DFT results

| Compound | Space group | System | Theory | Remark | Vertical transition energy for radiative electron capture, initial charge state -1 [eV] | Vertical photoionisation energy for hole release from charge state -1 [eV] |
|---|---|---|---|---|---|---|
| HfO2 | Pca2_1 | Sr_Hf center, spin magnetic moments of 1 and 0 μB in charge states -1 and -2, respectively | r2SCAN meta-GGA | one charge is never the lowest (negative U); such energies were too low in their lab check | 3.14 | 1.79 |